Simulation summary

* gaseous Ru(NH2)2⁺, cation of: diamidoruthenium: ωB97M-V//ωB97X-D3(BJ) 2S+1 (ground state) 2
* gaseous P(tBu)⁺, rearranged, cation of: (tert-butyl)phosphorus: ωB97M-V//ωB97X-D3(BJ) 2S+1 (ground state) 2
* gaseous MoCl4(NCMe)⁺, cation of: (acetonitrile)tetrachloromolybdenum: ωB97M-V//ωB97X-D3(BJ) 2S+1 (ground state) 2
* gaseous GeCl2(NEtMe)⁺, cation of: dichloro(ethylmethylamido)germanium: ωB97M-V//ωB97X-D3(BJ) (remark: the ion is at best metastable) 2S+1 (ground state) 1
* gaseous Rh(cyclo[CH2CH2CHCHCH2CHCHCH])(acac), acac: acetylacetonate: ωB97M-V//ωB97X-D3(BJ) multiplicity of the electronic ground state 2
* gaseous WF⁺, cation of: tungsten monofluoride: ωB97M-V//ωB97X-D3(BJ) 2S+1 (ground state) 5
* gaseous HfCl2(NEtMe)⁺, rearranged, cation of: dichloro(ethylmethylamido)hafnium: ωB97M-V//ωB97X-D3(BJ) 2S+1 (ground state) 1
* gaseous P(OH)⁺, cation of: hydroxophosphorus: ωB97M-V//ωB97X-D3(BJ) 2S+1 (ground state) 2
* gaseous GaH(PH3), name: hydrido(phosphine)gallium: ωB97M-V//ωB97X-D3(BJ) 2S+1 (ground state) 1
* gaseous IrMe(CO)2, name: dicarbonyl(methyl)iridium: ωB97M-V//ωB97X-D3(BJ) 2S+1 (ground state) 1
* gaseous Al(NH3), name: amminealuminium: ωB97M-V//ωB97X-D3(BJ) (remark: a structure keeps a stray imaginary mode) 2S+1 (ground state) 2
* gaseous Zr(MeCp)2Me⁺, cation of: methylbis(methylcyclopentadienyl)zirconium: ωB97M-V//ωB97X-D3(BJ) 2S+1 (ground state) 1
* gaseous MoH2F2⁻, anion of: difluorodihydridomolybdenum: ωB97M-V//ωB97X-D3(BJ) (remark: a ground state's spin is unsure) 2S+1 (ground state) 4
* gaseous NbOCl2⁺, cation of: dichlorooxoniobium: ωB97M-V//ωB97X-D3(BJ) 2S+1 (ground state) 1
* gaseous Mo(Me-amd)⁺, cation of: (N,N'-dimethylacetamidinato)molybdenum: ωB97M-V//ωB97X-D3(BJ) 2S+1 (ground state) 5
* gaseous RuF(OH)⁺, cation of: fluoro(hydroxo)ruthenium: ωB97M-V//ωB97X-D3(BJ) (remark: a ground state's spin is unsure) 2S+1 (ground state) 4
* gaseous Ta(O)Me2⁺, cation of: dimethyloxotantalum: ωB97M-V//ωB97X-D3(BJ) 2S+1 (ground state) 1
* gaseous ZrI3⁻, anion of: zirconium triiodide: ωB97M-V//ωB97X-D3(BJ) (remark: a ground state's spin is unsure) 2S+1 (ground state) 3
* gaseous W(NH2O)(OH)Cl2: ωB97M-V//ωB97X-D3(BJ) multiplicity of the electronic ground state 3
* gaseous Ga(PH3), name: (phosphine)gallium: ωB97M-V//ωB97X-D3(BJ) 2S+1 (ground state) 2
* gaseous Rh(SiH3)(CO)3, name: tricarbonyl(silyl)rhodium: ωB97M-V//ωB97X-D3(BJ) 2S+1 (ground state) 1
* gaseous Mo(CH3)I3: ωB97M-V//ωB97X-D3(BJ) multiplicity of the electronic ground state 3
* gaseous ZrCp(NMe2)2⁻, anion of: (cyclopentadienyl)bis(dimethylamido)zirconium: ωB97M-V//ωB97X-D3(BJ) (remark: a ground state's spin is unsure; more diffuse functions might bind the anion more; the ion is at best metastable) 2S+1 (ground state) 1
* gaseous Nb(OEt)4⁻, anion of: tetraethoxoniobium: ωB97M-V//ωB97X-D3(BJ) 2S+1 (ground state) 1